First-principles data

1. dissociative electron attachment to gas-phase LiBr yielding Br⁻ and Li: PBE0-D3(BJ)//ωB97X-D3(BJ) (remark: not checked against measurements) 0 K thermochemical threshold energy 0.80 eV
2. gas-phase dissociative ionization e⁻ + SnMe3Et → SnMe3⁺ + C2H5 + 2 e⁻: r2SCAN-D4//ωB97X-D3(BJ) (remark: not checked against measurements) 0 K thermochemical threshold energy 8.88 eV